{"formula": "orthorhombic GeIn2MgN4 (120) surface", "sg": "Pmn21", "xc": "r²SCAN+rVV10", "E_surf [J/m²]": 1.9}
{"formula": "tetragonal Cs2GeHgTe4", "sg": "I-42m", "xc": "r²SCAN+rVV10", "ρ_calc [g/cm^3]": 5.76, "energy above the convex hull of competing phases [meV per atom]": 1, "cohesion energy [eV per atom]": 2.71}
{"formula": "orthorhombic ordered Mg0.75Cd0.25S", "sg": "Cmmm", "xc": "the RPA on the rivals' mixture (on r²SCAN's orbitals)", "energy relative to the competing phase assemblage in the random-phase approximation [meV per atom]": 39}
{"formula": "Sr3Al2O6", "sg": "I4/mmm", "xc": "hybrid DFT (HSE06)", "atomic volume [Å³ per atom]": 13}
{"formula": "Ta2Te3", "sg": "C2/m", "xc": "r²SCAN+D4", "energy of exfoliation [meV Å⁻²]": 17.21}
{"formula": "Ba2CuO3", "sg": "Immm", "xc": "r²SCAN+rVV10", "shear modulus G [GPa]": 42, "modulus of elasticity [GPa]": 110}
{"formula": "wurtzite MgS", "sg": "P63mc", "xc": "HSE06+D3", "net magnetization [μ_B/atom]": 0.0}
{"formula": "tetragonal InLa2Ni2", "sg": "P4/mbm", "xc": "r²SCAN+rVV10", "atomic volume [Å³ per atom]": 22}
{"formula": "rhombohedral BaTiO3", "sg": "R3m", "xc": "a fit to the RPA's screening (on r²SCAN's bands)", "range-separation parameter of the model dielectric function [Å⁻¹]": 1.45}
{"formula": "triclinic GeMn16O48Si15", "sg": "P1", "xc": "PBE0", "E_f [eV per atom]": -2.5}
{"formula": "hexagonal CSc2Se", "sg": "P63/mmc", "xc": "hybrid DFT (HSE06)", "E_f [eV per atom]": -1.3}
{"formula": "cubic Ga4NSb3", "sg": "P-43m", "xc": "DFT (r2SCAN)", "calculated VBM–CBM gap [eV]": 0.0}
{"formula": "Cs2S2", "sg": "Immm", "xc": "derived from HSE06, and from the study of self-trapping (r²SCAN+rVV10, with the carrier's self-interaction removed), with any spin-orbit correction", "calculated bandgap with any SOC correction, minus the depth of the hole polaron level [eV]": 1.89}
{"formula": "rhombohedral Co8GaHf3", "sg": "R3m", "xc": "DFT (r2SCAN)", "atomic volume [Å³ per atom]": 13}
{"formula": "cubic ordered Mg0.75Hg0.25Te (110) surface", "sg": "P-43m", "case": "against: ZnTe", "xc": "band alignment in G0W0 (on r²SCAN's bands)", "IP (G0W0) [eV]": 6.82, "EA (G0W0) [eV]": 4.34, "E_CBM − E_CBM(ZnTe) at the G₀W₀ level [eV]": -0.80, "G0W0 hole injection barrier from ZnTe [eV]": 0.64, "lower of the electron and hole barriers from ZnTe (G0W0) [eV]": -0.80}
{"formula": "BeSiAsP", "sg": "Cc", "case": "Si on P's site", "xc": "the study of a defect (r²SCAN, against HSE06's band edges)", "formation energy of the defect with the Fermi level at mid-gap, under growth conditions that favour it [eV]": 1.15}